crystal & symmetry & method & result & experiment \\
\hline
Ba2HfO4 & I4/mmm, tetragonal & DD-r²SCANH with spin-orbit coupling & computed band gap 5.80 eV & - \\
PbI2 & I41/amd & PBE & energy of formation -0.62 eV per atom & PbI2 (CdI2 type, P-3m1): formation enthalpy = -41.85 kcal/mol (298 K) \\